Calculated properties

Calculations on Al on Zn's site in RbZn2(HPO4)(PO4) in P-1 (site 2i at 0.11 0.12 0.77, in the growth that favours it most) with r2SCAN with HSE06 band edges yield a formation energy with Fermi level at valence band top (charge +1) of -2.51 eV and a formation energy with Fermi level at valence band top (charge -1) of 7.82 eV.
Calculations on a S-on-Hg antisite defect (S(Hg)) in ordered Hg0.5Zn0.5S in Pmn21 (in the growth limit that most favours this defect) with r2SCAN with HSE06 band edges (remark: further charges may be stable) yield a formation energy with Fermi level at valence band top (charge +2) of 0.67 eV, a formation energy with Fermi level at valence band top (charge +1) of 0.93 eV, a formation energy with Fermi level at valence band top (charge 0) of 1.49 eV, a formation energy with Fermi level at valence band top (charge -1) of 2.77 eV and a formation energy with Fermi level at valence band top (charge -2) of 3.94 eV.
Calculations on Li incorporated on the Hg sublattice (Li(Hg)) in cinnabar-type HgSe in P3221 (in the growth limit that most favours this defect) with r2SCAN+rVV10 with HSE06 band edges (remark: further charges may be stable) yield a formation energy with Fermi level at valence band top (charge +1) of 0.44 eV and a formation energy with Fermi level at valence band top (charge -1) of 1.03 eV.
With r2SCAN with HSE06 band edges, we obtain for O vacancy in B6O in R-3m (in the growth that favours it most) a formation energy with Fermi level at valence band top (charge 0) of 0.74 eV and a formation energy with Fermi level at valence band top (charge -1) of 4.07 eV.